Computed values

The (10-11) facet of AuCrS2 (space group R-3m, No. 166) (terminated by a half-occupied layer of Cr, with S beneath, from the bulk band edges) was studied in r2SCAN, where its electron affinity equals 3.4 eV.
The (100) facet of monoclinic calcium pyroniobate (O-terminated, with Nb, O and NbO beneath, from the bulk band edges) was studied in HSE06, where its electron affinity equals 2.8 eV.
Within HSE06, the (10-1) facet of Ca2MnWO6 (space group P21/c, No. 14) (O-terminated, with O, O and Ca beneath, from the bulk band edges) is found to have an electron affinity of 3.0 eV.
Within HSE06, the (001) facet of tetragonal strontium hafnate (space group I4/mcm, No. 140) (HfO2-terminated, with SrO beneath, from the bulk band edges) is found to have an electron affinity of 0.6 eV.
Within HSE06, the (01-12) surface of CoRuF6 (space group R-3) (ending in half a plane of F over 2 F, CoRu, 2 F, 2 F and 2 F, from the bulk band edges) is found to have an electron affinity of 6.3 eV.
Within HSE06, the (010) facet of Ba2P7Br (space group P21/m, No. 11) (terminated by a half-occupied layer of P, with P, Ba2P3Br, P, 2 P and P beneath, from the bulk band edges) is found to have an electron affinity of 3.0 eV.
Within r2SCAN, the (01-12) facet of PdGeF6 (space group R-3, No. 148) (F-terminated, with 2 F beneath, from the bulk band edges) is found to have an electron affinity of 6.5 eV.
Within r2SCAN, the (010) facet of YAl3N4 (space group Cm, No. 8) (YAl3N4-terminated, with YAl3N4 beneath, from the bulk band edges) is found to have an electron affinity of 1.0 eV.
The (0001) facet of Rb2NbF6 (space group P-3m1, No. 164) (Rb-terminated, with 3 F beneath, from the bulk band edges) was studied in r2SCAN, where its electron affinity equals 2.1 eV.
The (11-20) facet of cesium iodate (space group R3m, No. 160) (O-terminated, with CsIO beneath, from the bulk band edges) was studied in r2SCAN, where its electron affinity equals 2.9 eV.
The (01-12) facet of GaCr3HfSe8 (space group R3m, No. 160) (terminated by 3 Se, with Cr2Se beneath, from the bulk band edges) was studied in HSE06, where its electron affinity equals 5.1 eV.
The (101) facet of Rb2BiMoO4(PO4) (space group Ibca, No. 73) (terminated by a half-occupied layer of O, with O, a half-occupied layer of O and Rb beneath, from the bulk band edges) was studied in r2SCAN, where its electron affinity equals 2.8 eV.